gallium nitride GaN, V<sub>Ga</sub>–In<sub>Ga</sub> center, charge -1, spin 1, about Cs symmetry, nucleus: Ga with 4 N at 1.87 to 1.97 Å, 3.86 Å from the atom with the most spin | PBEsol on HSE06 geometries (remark: the isotropic part lacks core polarization) | ⁶⁹Ga isotropic hyperfine coupling -10.6 MHz | ⁶⁹Ga anisotropic hyperfine parameter b (A∥ = a + 2b) 0.04 MHz